Computed values

formula & symmetry & system & method & remark & result \\
\hline
tetradymite-type Hf$_{2}$PTe$_{2}$ & R-3m & - & PBEsol+SOC & - & intraband plasma frequency Ω$_{p}$ 3.8 eV; ⟨v_F²⟩^(1/2) 0.60 ×10⁶ m/s; DOS at E$_{F}$ summed over both spin channels 0.36 per eV per atom; EPC constant λ 0.37; transport e-ph coupling strength (λ$_{tr}$) 0.48; energy below which phonons contribute 50% of the transport coupling constant λ$_{tr}$ 11 meV \\
Ni$_{2}$O$_{5}$S & C2/m & - & r2SCAN+U & without LO-TO splitting & highest phonon wavenumber at q = 0 (without LO–TO splitting) 1216 cm⁻¹ \\
keutschite (AgCu$_2$AsS$_4$) & - & hole carriers & r2SCAN+SOC & The undoped crystal's own electrons and holes change the coefficient by 10 μV/K or more up to 10¹⁹ per cm³ at 600 K and up to 10²⁰ at 900 K, and the second set's often at heavier doping and lower temperature too. Those values hang on the gap, and on giving electrons and holes the same relaxation time. r2SCAN usually makes a gap too narrow. HSE06 gives these bands a gap of 1.21 eV & maximum power factor divided by relaxation time at 300 K with a Seebeck coefficient magnitude of at least 100 μV/K 16 ×10¹⁰ W/(m K² s) \\
Ag$_{2}$MnS$_{4}$Si & I-42m & - & r2SCAN and HSE06 & - & highest longitudinal piezoelectric constant e 0.30 C/m2; maximum longitudinal piezoelectric coefficient d$_{33}$* 7.0 pC/N; largest piezoelectric shear constant d 12.6 pC/N; hydrostatic charge coefficient d$_{h}$ (absolute value) 0.0 pC/N; maximum g$_{33}$ over all directions 96.6 mV m/N; highest electromechanical coupling constant K² (thickness mode) 1.3 % \\
Ba2ZnSe3 & Pnma & at 600 K & r2SCAN+rVV10 & - & 100 × F$_{cubic}$/F$_{harmonic}$ at classical thermal displacements 29; percent 4-phonon contribution to τ⁻¹ of heat-carrying phonons 11; wave-like tunneling share of κ$_{L}$ in percent 23 \\
Sr2Cr3O8 & P-1 & - & r2SCAN+U & - & root-mean-square displacement of oxygen atoms along a at 298 K 0.081 Å; rms displacement of O along the b axis at 298 K 0.085 Å; rms vibrational amplitude of oxygen in the c direction at 298 K 0.086 Å \\
orthorhombic ThReB$_{4}$ & Cmmm & - & r2SCAN+SOC & The undoped crystal's own electrons and holes change the coefficient by 10 μV/K or more up to 10²¹ per cm³ at 300 K, up to 10²¹ at 600 K and up to 10²¹ at 900 K, and the second set's often at heavier doping and lower temperature too. Those values, of which some even have their sign reversed, hang on the overlap, and on giving electrons and holes the same relaxation time. r2SCAN can close a real gap. HSE06 gives these bands no gap & Seebeck coefficient S of the undoped material at 300 K -7 uV/K; Seebeck coefficient S of the undoped material at 600 K -10 uV/K; Seebeck coefficient S of the undoped material at 900 K -13 uV/K \\
BaCaP$_{2}$Zn & Cmc2$_{1}$ & - & r2SCAN+rVV10 & - & spontaneous polarization 16.6 μC/cm2; upper bound on the polarization switching barrier 32.3 meV per atom; upper limit on the depth of the polar energy well 32.3 meV per atom; intrinsic coercive field E$_{c}$ (upper bound) 19.4 MV/cm; energy difference ΔE (non-polar reference minus polar structure) 32.3 meV per atom \\